Calculated properties

| crystal | case | theory | remark | reaction energy (from the separated reactants to the adsorbed products) [eV] |
|---|---|---|---|---|
| a-HfO$_{2}$ with 6.7 F/nm² | reaction MoO2Cl2 → MoO2Cl* + Cl*, supercell area of 1.19 nm² | r²SCAN+rVV10 | not checked against measurements; one patch of a glass that a learned potential made; the slab has a lower form | -1.66 |